Simulation summary

[r²SCAN+rVV10//rev-vdW-DF2] step in which adsorbed CHCHCHCHC and adsorbed O react to give adsorbed CCHCHCHC and adsorbed OH on Ru(10-15) (remark: not checked against measurements): ΔrE for separately adsorbed species = -0.33 eV
[RPBE//rev-vdW-DF2] the reaction CH3C(O)CC(CH3)O* + O* → CH3C(O)CC(CH2)O* + OH* on Mo(110) (remark: not checked against measurements): ΔrE for separately adsorbed species = 1.11 eV